First-principles data

K3PuBr7 (space group Cm) by r2SCAN+rVV10 → Pu local moment 4.07 μ_B
Pd₃CoFe (space group P2₁/m, no. 11) by r2SCAN meta-GGA → Fe local moment 3.42 μ_B, Co local moment 2.15 μ_B
CoMnAs₂ (space group P3̄m1, no. 164) by r2SCAN meta-GGA → Mn local moment 3.74 μ_B, Co local moment 0.81 μ_B, As local moment -0.12 μ_B
LiCd2CrF8 (space group Cmmm) by r2SCAN+U → Cr local moment 2.42 μ_B